Simulation summary

SrAs2O6 in #162, neodymium replacing strontium, at the defect's most favorable μ limit by r2SCAN with HSE06 band edges -> energy of formation for net charge +1 with the electron chemical potential at the VBM -2.82 eV, energy of formation for net charge -1 with the electron chemical potential at the VBM 7.40 eV